Computed values

We ran optB88-vdW//r2SCAN+rVV10 on an inhibitor layer of acetone (bound by acetone → C3H5O* + ½ H2) on clean TiN(100) surface (1.78 nm² of surface per supercell) (remark: r2SCAN+rVV10 missed its lab check on layers' densities and losses) and found that its number of molecules per unit area at saturation (until sites run out or further molecules gain over 0.5 eV less than the first) is 3.4 molecules per nm².